Simulation summary

## C vacancy with 4 N in place of 4 Si beside it near the interface of SiO2 on the polar faces of 4H-SiC, 3.8 Å deep in 4H-SiC, interface 1, Si-face (0001) 4H-SiC/SiO2
HISS results
remark: one site in one model; includes a wider rearrangement of the stack; its rebonding leaves an atom further out short of a bond; the same calculation in HSE06 missed its lab check
transition level above valence band of 4H-SiC (+4/+3): 0.20 eV